Calculated properties

| formula | system | theory | remark | result |
|---|---|---|---|---|
| gaseous SnMe(OMe)3 | name: trimethoxo(methyl)tin | ωB97M-V//ωB97X-D3(BJ) | - | Sn 5p share of the extra electron's orbital in the relaxed anion 33 %; O 2p share of the extra electron's orbital in the relaxed anion 27 %; Sn 5s share of the extra electron's orbital in the relaxed anion 24 %; C 2p share of the extra electron's orbital in the relaxed anion 6 %; root-mean-square radius of the extra electron's orbital in the relaxed anion 2.0 Å |
| gaseous SnEt2 | name: diethyltin | ωB97M-V//ωB97X-D3(BJ) | - | Sn 5p share of the extra electron's orbital in the relaxed anion 95 %; root-mean-square radius of the extra electron's orbital in the relaxed anion 2.3 Å |
| gaseous SnMe(OH)2 | name: dihydroxo(methyl)tin | ωB97M-V//ωB97X-D3(BJ) | - | Sn 5p share of the extra electron's orbital in the relaxed anion 38 %; Sn 5s share of the extra electron's orbital in the relaxed anion 25 %; C 2p share of the extra electron's orbital in the relaxed anion 15 %; O 2p share of the extra electron's orbital in the relaxed anion 11 %; H 1s share of the extra electron's orbital in the relaxed anion 4 %; root-mean-square radius of the extra electron's orbital in the relaxed anion 2.0 Å |
| gaseous Sn(OH)2 | name: dihydroxotin | ωB97M-V//ωB97X-D3(BJ) | - | Sn 5p share of the extra electron's orbital in the relaxed anion 90 %; O 2p share of the extra electron's orbital in the relaxed anion 7 %; root-mean-square radius of the extra electron's orbital in the relaxed anion 2.2 Å |
| gaseous SnH3(NHMe) | name: trihydrido(methylamido)tin | ωB97M-V//ωB97X-D3(BJ) | the ion is at best metastable | Sn 5p share of the extra electron's orbital in the relaxed anion 42 %; N 2p share of the extra electron's orbital in the relaxed anion 19 %; H 1s share of the extra electron's orbital in the relaxed anion 15 %; Sn 5s share of the extra electron's orbital in the relaxed anion 15 %; share of the extra electron's orbital in the relaxed anion that lies outside the free atoms' occupied shells 5 %; root-mean-square radius of the extra electron's orbital in the relaxed anion 2.3 Å |
| gaseous SnEt2Cl2 | name: dichlorodiethyltin | ωB97M-V//ωB97X-D3(BJ) | - | Sn 5p share of the extra electron's orbital in the relaxed anion 39 %; Cl 3p share of the extra electron's orbital in the relaxed anion 24 %; Sn 5s share of the extra electron's orbital in the relaxed anion 21 %; C 2p share of the extra electron's orbital in the relaxed anion 9 %; root-mean-square radius of the extra electron's orbital in the relaxed anion 2.2 Å |
| gaseous SnMe(CF3) | name: methyl(trifluoromethyl)tin | ωB97M-V//ωB97X-D3(BJ) | - | Sn 5p share of the extra electron's orbital in the relaxed anion 94 %; root-mean-square radius of the extra electron's orbital in the relaxed anion 2.1 Å |
| gaseous Sn(NEtMe)2 | name: bis(ethylmethylamido)tin | ωB97M-V//ωB97X-D3(BJ) | - | Sn 5p share of the extra electron's orbital in the relaxed anion 86 %; N 2p share of the extra electron's orbital in the relaxed anion 8 %; root-mean-square radius of the extra electron's orbital in the relaxed anion 2.4 Å |
| gaseous SnS | name: tin monosulfide | ωB97M-V//ωB97X-D3(BJ) | - | Sn 5p share of the extra electron's orbital in the relaxed anion 78 %; S 3p share of the extra electron's orbital in the relaxed anion 19 %; root-mean-square radius of the extra electron's orbital in the relaxed anion 2.3 Å |
| gaseous Sn(OH)(OiPr) | name: hydroxo(isopropoxo)tin | ωB97M-V//ωB97X-D3(BJ) | - | Sn 5p share of the extra electron's orbital in the relaxed anion 90 %; O 2p share of the extra electron's orbital in the relaxed anion 6 %; root-mean-square radius of the extra electron's orbital in the relaxed anion 2.2 Å |
| gaseous SnH2(OMe)2 | name: dihydridodimethoxotin | ωB97M-V//ωB97X-D3(BJ) | - | Sn 5p share of the extra electron's orbital in the relaxed anion 46 %; O 2p share of the extra electron's orbital in the relaxed anion 24 %; Sn 5s share of the extra electron's orbital in the relaxed anion 18 %; H 1s share of the extra electron's orbital in the relaxed anion 5 %; root-mean-square radius of the extra electron's orbital in the relaxed anion 2.0 Å |
| gaseous SnMe2Cl2 | name: dichlorodimethyltin | ωB97M-V//ωB97X-D3(BJ) | - | Sn 5p share of the extra electron's orbital in the relaxed anion 37 %; Cl 3p share of the extra electron's orbital in the relaxed anion 25 %; Sn 5s share of the extra electron's orbital in the relaxed anion 23 %; C 2p share of the extra electron's orbital in the relaxed anion 8 %; root-mean-square radius of the extra electron's orbital in the relaxed anion 2.2 Å |
| gaseous SnMe2(OH)2 | name: dihydroxodimethyltin | ωB97M-V//ωB97X-D3(BJ) | - | Sn 5p share of the extra electron's orbital in the relaxed anion 39 %; O 2p share of the extra electron's orbital in the relaxed anion 24 %; Sn 5s share of the extra electron's orbital in the relaxed anion 21 %; H 1s share of the extra electron's orbital in the relaxed anion 5 %; share of the extra electron's orbital in the relaxed anion that lies outside the free atoms' occupied shells 7 %; root-mean-square radius of the extra electron's orbital in the relaxed anion 2.2 Å |
| gaseous SnH2(tBu) | name: (tert-butyl)dihydridotin | ωB97M-V//ωB97X-D3(BJ) | - | Sn 5p share of the extra electron's orbital in the relaxed anion 62 %; Sn 5s share of the extra electron's orbital in the relaxed anion 18 %; C 2p share of the extra electron's orbital in the relaxed anion 9 %; H 1s share of the extra electron's orbital in the relaxed anion 9 %; root-mean-square radius of the extra electron's orbital in the relaxed anion 2.1 Å |
| gaseous SnH3(CF3) | name: trihydrido(trifluoromethyl)tin | ωB97M-V//ωB97X-D3(BJ) | - | Sn 5p share of the extra electron's orbital in the relaxed anion 40 %; H 1s share of the extra electron's orbital in the relaxed anion 18 %; Sn 5s share of the extra electron's orbital in the relaxed anion 16 %; C 2s share of the extra electron's orbital in the relaxed anion 9 %; C 2p share of the extra electron's orbital in the relaxed anion 6 %; F 2p share of the extra electron's orbital in the relaxed anion 4 % |
| gaseous SnH2 | name: tin dihydride | ωB97M-V//ωB97X-D3(BJ) | - | Sn 5p share of the extra electron's orbital in the relaxed anion 100 %; root-mean-square radius of the extra electron's orbital in the relaxed anion 2.2 Å |